Computed values

Ca<sub>3</sub>CuSn<sub>2</sub> (P4/mmm, No. 123) / r²SCAN / enthalpy of formation -0.46 eV atom⁻¹
half-Heusler NbIrGe (F-43m) / HSE / enthalpy of formation -0.83 eV atom⁻¹